DFT results

InBiV2O8 in I-4 by mBJ → directionally averaged hole effective mass (harmonic mean) 3.089 m0
Rb3TaTe4 in I-43m, under biaxial strain of +1.2% in the (001) plane by DFT (r2SCAN) → directionally averaged hole effective mass (harmonic mean) 0.892 m0, strain energy per atom 1.057 meV per atom, direction-averaged in-plane stress σ_ip (positive for tension) 0.332 GPa
In2RuAlO6 in R-3 by MACE-MPA-0 (machine-learned potential) → formation energy per atom -1.7 eV/atom
Ti3Mo4 in I4/mmm, under biaxial strain of +0.8% in the (001) plane by PET-MAD-S 1.6 (machine-learned potential) → strain energy per atom 1.578 meV per atom, direction-averaged in-plane stress σ_ip (positive for tension) 1.915 GPa
K2CuAuCl6 in I4/mmm, +1% biaxial strain in the (001) plane by DFT (PBEsol) → cell volume per atom 25 Å3/atom
K6AsBi in P-6m2, +1% biaxial strain in the (10-10) plane, other dimensions held by TPSS (remark: doubtful: the gap is so narrow that the bands may be crossed or inverted) → calculated energy band gap 0.1 eV
silver(I) cyanide (AgCN) in R3m by r2SCAN+D3(BJ) (remark: doubtful: it relaxed to a cell whose proportions differ from the given one's by over 8%) → cell volume per atom 17 Å3/atom
LiBi4Nb3O14 in C2/c by hybrid DFT (HSE06) → calculated direct gap E_g,dir 4.075 eV; vs lab value: band gap 3.0 eV